Calculated properties

r2SCAN on r2SCAN+rVV10 geometries predicts that a surface O atom (bonded to C of the adsorbate; accepting an H bond from O; 0.6 Å above the adsorbate-free surface's top heavy atom) beside reacted CO (turned into CHO2 (with OH from the slab, on Ge)) on (2×1)-reconstructed Ge(100) surface with one Ge–OH and one Ge–H per dimer, all Ge–OH on the same side of the row (coverage 0.78 per nm²) (remark: other products may be lower; less sure, as electrons probably drifted into a level that the hole pulls down) has a Bader charge of O (with the core hole, counting its charge) of -0.70 e. r2SCAN on r2SCAN+rVV10 geometries predicts that an O atom (in O4Ru; bonded to Ru, and to C of the surface) of reacted RuO4 (turned into CH3O4Ru (with CH3 from the slab, on Si)) on CH3-terminated α-cristobalite SiO2(101) (4.9 Si-CH3/nm²) (coverage 0.61 per nm²) (remark: other products may be lower; less sure, as electrons probably drifted into a level that the hole pulls down) has a Bader charge of O (with the core hole, counting its charge) of -0.58 e and an adsorbate's gain of Bader electrons with the core hole (which overstates the charge transfer) of 0.34.